DFT results

Task: estimate the r2SCAN+rVV10 result for molybdenum disulfide (space group P6$_{3}$/mmc, no. 194) (2H polytype, [10$\bar{1}$0] uniaxial tension, all other stress components zero).
Answer: bond distance r_Mo–S (bond with the largest elongation, ε$_{tensile}$ = 0%) 2.404 Å, bond distance r_Mo–S (bond with the largest elongation, ε$_{tensile}$ = 1%) 2.412 Å, bond distance r_Mo–S (bond with the largest elongation, ε$_{tensile}$ = 2.5%) 2.426 Å, bond distance r_Mo–S (bond with the largest elongation, ε$_{tensile}$ = 5%) 2.450 Å, bond distance r_Mo–S (bond with the largest elongation, ε$_{tensile}$ = 7.5%) 2.476 Å and bond distance r_Mo–S (bond with the largest elongation, ε$_{tensile}$ = 10%) 2.505 Å